Simulation summary

Within PET-MAD-S 1.6 (machine-learned potential), ordered K₀.₅Na₀.₅SnCl₃ [R3] is found to have a Voigt–Reuss–Hill shear modulus of 3.54 GPa, a polycrystalline Young's modulus (Hill) of 9.22 GPa, an elastic constant C11 of 14.06 GPa, an elastic constant C12 of 8.42 GPa, an elastic constant C13 of 3.81 GPa and an elastic constant C33 of 11.65 GPa.

Within PET-OMat-S (machine-learned potential), CuAgHgSnSe₂Te₂ [C2] is found to have a Voigt–Reuss–Hill shear modulus of 14.82 GPa, a polycrystalline Young's modulus (Hill) of 39.86 GPa, a largest normal-mode wavenumber at the simulation cell's Brillouin-zone center of 190.7 1/cm, a ΔE_mix vs. Fmm2 Ag₂HgSnSe₂Te₂ and Fmm2 Cu₂HgSnSe₂Te₂ of -2.150 meV/atom, a Poisson's ratio (Hill) of 0.345 and a longitudinal wave velocity of the polycrystalline aggregate of 3.165 km s⁻¹.

Within MACE-MPA-0 (machine-learned potential), SrMg₄O₅ [C2/m] is found to have a Voigt–Reuss–Hill shear modulus of 66.85 GPa, a polycrystalline Young's modulus (Hill) of 159.7 GPa, a largest normal-mode wavenumber at the simulation cell's Brillouin-zone center of 584.6 1/cm, a Poisson's ratio (Hill) of 0.194, a longitudinal wave velocity of the polycrystalline aggregate of 6.813 km s⁻¹ and an isotropic aggregate V_S of 4.196 km s⁻¹.

NbV₂N [C2/m] was studied in PET-OMat-S (machine-learned potential), where its Voigt–Reuss–Hill shear modulus equals 94.24 GPa, its polycrystalline Young's modulus (Hill) equals 246.0 GPa, its Poisson's ratio (Hill) equals 0.305, its longitudinal wave velocity of the polycrystalline aggregate equals 6.995 km s⁻¹, its isotropic aggregate V_S equals 3.703 km s⁻¹ and its Debye temperature Θ_D from the average sound velocity equals 529.4 K.